{"compound": "α-BiTaO4", "method": "HSE06, on the structure from r2SCANh, of the electrons alone, at long wavelengths", "HSE06 refractive index": 2.232, "Δn (HSE06)": 0.054}